DFT results

With r²SCAN Berry phase and orbital centroids, we obtain for C-doped h-BN under an applied strain of (+1.8, +0.2)% with dopants on B sites (0,0), (0,1), (1,1), (1,2) and N sites (0,0), (0,1), (1,1), (1,2) a linear Stark shift dipole moment of 4.32 D.